Calculated properties

With r2SCAN+rVV10, we obtain for layered hexagonal (held flat) GaN with Zn on 25% of the cation sites and Hf on 25% of the cation sites (stress-free, one quasi-random Ga24Zn12Hf12N48 cell) an effective coordination number of Ga of 3.8, an average bond length of Ga of 1.977 Å, an effective coordination number of Zn of 3.8, an average bond length of Zn of 2.059 Å, an effective coordination number of Hf of 4.5 and an average bond length of Hf of 2.089 Å.
With r2SCAN+rVV10, we obtain for h-BN-like GaN with 33.3% In substitution on the cation sublattice, layers constrained to be planar (clamped to the wurtzite phase's (0001) plane at +2% biaxial strain, one quasi-random Ga32In16N48 cell) an effective coordination number of Ga of 3.3, an average bond length of Ga of 1.899 Å, an effective coordination number of In of 3.8, an average bond length of In of 2.112 Å, an effective coordination number of N of 3.1 and an average bond length of N of 1.941 Å.
With r2SCAN+rVV10, we obtain for wurtzite GaN with 20.8% Sc on the cation sublattice (stress-free, one quasi-random Ga38Sc10N48 cell) an effective coordination number of Ga of 4.0, an average bond length of Ga of 1.953 Å, an effective coordination number of Sc of 4.0, an average bond length of Sc of 2.073 Å, an effective coordination number of N of 3.9 and an average bond length of N of 1.972 Å.
With r2SCAN+rVV10, we obtain for zinc and silicon co-doped GaN, rocksalt phase, at 4.17% and 4.17% of the cation sites, respectively (stress-free, one quasi-random Ga44Zn2Si2N48 cell) an effective coordination number of Ga of 5.9, an average bond length of Ga of 2.101 Å, an effective coordination number of Si of 6.0, an average bond length of Si of 1.953 Å, an effective coordination number of Zn of 6.0 and an average bond length of Zn of 2.180 Å.
Calculations on h-BN-like GaN with 16.7% B substitution on the cation sublattice, layers constrained to be planar (clamped to the wurtzite phase's (0001) plane at +3% biaxial strain, one quasi-random Ga40B8N48 cell) with r2SCAN+rVV10 yield an effective coordination number of Ga of 3.5, an average bond length of Ga of 1.920 Å, an effective coordination number of B of 2.8, an average bond length of B of 1.487 Å, an effective coordination number of N of 2.6 and an average bond length of N of 1.745 Å.
With r2SCAN+rVV10, we obtain for h-BN-like GaN with 41.7% Sc substitution on the cation sublattice, layers constrained to be planar (stress-free, one quasi-random Ga28Sc20N48 cell) an effective coordination number of Ga of 4.2, an average bond length of Ga of 2.014 Å, an effective coordination number of Sc of 4.7, an average bond length of Sc of 2.129 Å, an effective coordination number of N of 4.4 and an average bond length of N of 2.060 Å.
With r2SCAN+rVV10, we obtain for rock salt GaN with Zn on 25% of the cation sites and Nb on 12.5% of the cation sites (stress-free, one quasi-random Ga30Zn12Nb6N48 cell) an effective coordination number of Ga of 5.7, an average bond length of Ga of 2.106 Å, an effective coordination number of Nb of 5.3, an average bond length of Nb of 2.075 Å, an effective coordination number of Zn of 5.8 and an average bond length of Zn of 2.194 Å.
Calculations on h-BN-like GaN with 33.3% Y substitution on the cation sublattice, layers constrained to be planar (clamped to the wurtzite phase's (0001) plane at -3% biaxial strain, one quasi-random Ga32Y16N48 cell) with r2SCAN+rVV10 yield an effective coordination number of Ga of 3.2, an average bond length of Ga of 1.873 Å, an effective coordination number of Y of 4.1, an average bond length of Y of 2.227 Å, an effective coordination number of N of 2.8 and an average bond length of N of 1.921 Å.
With r2SCAN+rVV10, we obtain for wurtzite GaN with In on 8.33% of the cation sites (stress-free, one quasi-random Ga44In4N48 cell) an effective coordination number of Ga of 4.0, an average bond length of Ga of 1.948 Å, an effective coordination number of In of 4.0, an average bond length of In of 2.113 Å, an effective coordination number of N of 3.9 and an average bond length of N of 1.957 Å.
With r2SCAN+rVV10, we obtain for w-GaN (stress-free) an effective coordination number of Ga of 4.0, an average bond length of Ga of 1.944 Å, an effective coordination number of N of 4.0 and an average bond length of N of 1.944 Å.
Calculations on wurtzite GaN with Ca on 12.5% of the cation sites and compensating vacancies on 4.17% of the N sites (stress-free, one quasi-random Ga42Ca6N46 cell) with r2SCAN+rVV10 yield an effective coordination number of Ga of 3.9, an average bond length of Ga of 1.949 Å, an effective coordination number of Ca of 3.3, an average bond length of Ca of 2.270 Å, an effective coordination number of N of 3.8 and an average bond length of N of 1.961 Å.
With r2SCAN+rVV10, we obtain for zinc- and tungsten-codoped wurtzite GaN, with 6.25% and 2.08% of cation sites occupied, respectively (stress-free, one quasi-random Ga44Zn3WN48 cell) an effective coordination number of Ga of 4.0, an average bond length of Ga of 1.943 Å, an effective coordination number of Zn of 3.9, an average bond length of Zn of 2.013 Å, an effective coordination number of W of 4.0 and an average bond length of W of 1.875 Å.
With r2SCAN+rVV10, we obtain for Zn-Zr codoped zincblende GaN with 16.7% and 16.7% of the cations replaced, respectively (stress-free, one quasi-random Ga32Zn8Zr8N48 cell) an effective coordination number of Ga of 4.0, an average bond length of Ga of 1.953 Å, an effective coordination number of Zr of 4.0, an average bond length of Zr of 2.062 Å, an effective coordination number of Zn of 3.9 and an average bond length of Zn of 2.035 Å.
With r2SCAN+rVV10, we obtain for zinc and niobium co-doped GaN, rocksalt phase, at 4.17% and 2.08% of the cation sites, respectively (stress-free, one quasi-random Ga45Zn2NbN48 cell) an effective coordination number of Ga of 6.0, an average bond length of Ga of 2.106 Å, an effective coordination number of Nb of 6.0, an average bond length of Nb of 2.097 Å, an effective coordination number of Zn of 6.0 and an average bond length of Zn of 2.191 Å.
Calculations on h-BN-like Ga0.75Sc0.25N with 12.5% Gd substitution on the cation sublattice, layers constrained to be planar (stress-free, one quasi-random Ga30Sc12Gd6N48 cell) with r2SCAN+rVV10 yield an effective coordination number of Ga of 3.7, an average bond length of Ga of 1.992 Å, an effective coordination number of Gd of 4.7, an average bond length of Gd of 2.277 Å, an effective coordination number of Sc of 4.6 and an average bond length of Sc of 2.135 Å.
With r2SCAN+rVV10, we obtain for layered hexagonal (held flat) GaN with Sc on 16.7% of the cation sites, with the dopants filling whole columns along c (stress-free, Ga40Sc8N48 cell) an effective coordination number of Ga of 3.8, an average bond length of Ga of 1.972 Å, an effective coordination number of Sc of 4.5, an average bond length of Sc of 2.115 Å, an effective coordination number of N of 3.9 and an average bond length of N of 1.992 Å.
Calculations on t-ZrO2:Ga (P42/nmc) with 12.5% Ga on the cation sublattice and 3.12% charge-compensating V_O on the O sublattice (clamped to the polar phase's (111) plane at +2% biaxial strain, in its own lowest orientation, one quasi-random Zr28Ga4O62 cell) with r2SCAN+rVV10 (remark: the tetragonal cell is distorted, and is tetragonal only on average) yield an effective coordination number of Ga of 4.4, an average bond length of Ga of 1.923 Å, an effective coordination number of Zr of 6.4, an average bond length of Zr of 2.143 Å, an effective coordination number of O of 3.1 and an average bond length of O of 2.111 Å.
Calculations on wurtzite GaN with 33.3% Sc on the cation sublattice ((0001) film at +3% biaxial strain, one quasi-random Ga32Sc16N48 cell) with r2SCAN+rVV10 yield an effective coordination number of Ga of 4.0, an average bond length of Ga of 1.981 Å, an effective coordination number of Sc of 4.0, an average bond length of Sc of 2.107 Å, an effective coordination number of N of 3.9 and an average bond length of N of 2.014 Å.
Calculations on h-BN-like GaN with 16.7% Gd substitution on the cation sublattice, layers constrained to be planar (clamped to the wurtzite phase's (0001) plane at -2% biaxial strain, one quasi-random Ga40Gd8N48 cell) with r2SCAN+rVV10 yield an effective coordination number of Ga of 3.2, an average bond length of Ga of 1.859 Å, an effective coordination number of Gd of 4.2, an average bond length of Gd of 2.243 Å, an effective coordination number of N of 2.9 and an average bond length of N of 1.875 Å.
With r2SCAN+rVV10, we obtain for monoclinic (P21/c) ZrO2 with Ga on 6.25% of the cation sites and Nb on 6.25% of the cation sites (stress-free, one quasi-random Zr28Ga2Nb2O64 cell) an effective coordination number of Ga of 5.4, an average bond length of Ga of 2.003 Å, an effective coordination number of Zr of 6.6, an average bond length of Zr of 2.135 Å, an effective coordination number of Nb of 6.5 and an average bond length of Nb of 2.038 Å.
Calculations on rutile TiO2 with 1 Ga for Ti and 1 Ta for Ti in 8 formula units (lowest arrangement found, stress-free, space group Cm) with r2SCAN+rVV10 (remark: not checked against measurements) yield an effective coordination number of Ga of 6, a maximum atomic displacement of Ga relative to its ideal position of 0.01 Å, an average Ta bond length of 1.976 Å, a shortest bond distance involving tantalum of 1.952 Å, an effective coordination number of Ta of 6 and a maximum atomic displacement of Ta relative to its ideal position of 0.03 Å.
With r2SCAN+rVV10, we obtain for wurtzite Ga0.75Sc0.25N with 2.08% Gd on the cation sublattice (stress-free, one quasi-random Ga35Sc12GdN48 cell) an effective coordination number of Ga of 4.0, an average bond length of Ga of 1.957 Å, an effective coordination number of Sc of 4.0, an average bond length of Sc of 2.077 Å, an effective coordination number of Gd of 4.0 and an average bond length of Gd of 2.225 Å.
With r2SCAN+rVV10, we obtain for halite-type GaN with dysprosium replacing 25% of the host cations (stress-free, one quasi-random Ga36Dy12N48 cell) an effective coordination number of Ga of 4.5, an average bond length of Ga of 2.054 Å, an effective coordination number of Dy of 5.6, an average bond length of Dy of 2.356 Å, an effective coordination number of N of 4.3 and an average bond length of N of 2.097 Å.
With r2SCAN+rVV10, we obtain for calcium- and titanium-codoped wurtzite GaN, with 4.17% and 4.17% of cation sites occupied, respectively (stress-free, one quasi-random Ga44Ca2Ti2N48 cell) an effective coordination number of Ga of 4.0, an average bond length of Ga of 1.948 Å, an effective coordination number of Ca of 4.0, an average bond length of Ca of 2.237 Å, an effective coordination number of Ti of 4.0 and an average bond length of Ti of 1.926 Å.
Calculations on wurtzite GaN with Lu on 8.33% of the cation sites ((0001) film at +2% biaxial strain, one quasi-random Ga44Lu4N48 cell) with r2SCAN+rVV10 yield an effective coordination number of Ga of 4.0, an average bond length of Ga of 1.969 Å, an effective coordination number of Lu of 4.0, an average bond length of Lu of 2.168 Å, an effective coordination number of N of 3.9 and an average bond length of N of 1.978 Å.
Calculations on zinc and tantalum co-doped GaN, rocksalt phase, at 33.3% and 16.7% of the cation sites, respectively (stress-free, one quasi-random Ga24Zn16Ta8N48 cell) with r2SCAN+rVV10 yield an effective coordination number of Ga of 5.6, an average bond length of Ga of 2.102 Å, an effective coordination number of Ta of 5.5, an average bond length of Ta of 2.081 Å, an effective coordination number of Zn of 5.7 and an average bond length of Zn of 2.195 Å.
Calculations on wurtzite GaN with 16.7% La on the cation sublattice ((0001) film at +2% biaxial strain, one quasi-random Ga40La8N48 cell) with r2SCAN+rVV10 yield an effective coordination number of Ga of 3.9, an average bond length of Ga of 1.982 Å, an effective coordination number of La of 4.1, an average bond length of La of 2.370 Å, an effective coordination number of N of 3.5 and an average bond length of N of 1.996 Å.
With r2SCAN+rVV10, we obtain for gallium and tantalum co-doped HfO2, monoclinic P21/c polymorph, 12.5% and 12.5% of cation sites respectively (stress-free, one quasi-random Hf24Ga4Ta4O64 cell) an effective coordination number of Ga of 5.3, an average bond length of Ga of 1.991 Å, an effective coordination number of Hf of 6.6, an average bond length of Hf of 2.116 Å, an effective coordination number of Ta of 6.4 and an average bond length of Ta of 2.031 Å.
With r2SCAN+rVV10, we obtain for calcium and zirconium co-doped GaN, rocksalt phase, at 25% and 25% of the cation sites, respectively (stress-free, one quasi-random Ga24Ca12Zr12N48 cell) an effective coordination number of Ga of 4.2, an average bond length of Ga of 2.040 Å, an effective coordination number of Zr of 5.6, an average bond length of Zr of 2.212 Å, an effective coordination number of Ca of 5.7 and an average bond length of Ca of 2.429 Å.
Calculations on calcium and tantalum co-doped GaN, rocksalt phase, at 25% and 12.5% of the cation sites, respectively (stress-free, one quasi-random Ga30Ca12Ta6N48 cell) with r2SCAN+rVV10 yield an effective coordination number of Ga of 4.2, an average bond length of Ga of 2.029 Å, an effective coordination number of Ta of 5.1, an average bond length of Ta of 2.065 Å, an effective coordination number of Ca of 5.5 and an average bond length of Ca of 2.419 Å.
Calculations on layered hexagonal GaN alloyed with Mg and Nb (25% and 12.5% of the cation sublattice, respectively), flat layers imposed (stress-free, one quasi-random Ga30Mg12Nb6N48 cell) with r2SCAN+rVV10 yield an effective coordination number of Ga of 4.0, an average bond length of Ga of 1.987 Å, an effective coordination number of Nb of 4.2, an average bond length of Nb of 1.998 Å, an effective coordination number of Mg of 4.5 and an average bond length of Mg of 2.097 Å.
Calculations on layered hexagonal GaN alloyed with Zn and Mo (6.25% and 2.08% of the cation sublattice, respectively), flat layers imposed (stress-free, one quasi-random Ga44Zn3MoN48 cell) with r2SCAN+rVV10 yield an effective coordination number of Ga of 3.5, an average bond length of Ga of 1.938 Å, an effective coordination number of Zn of 3.3, an average bond length of Zn of 1.987 Å, an effective coordination number of Mo of 3.7 and an average bond length of Mo of 1.882 Å.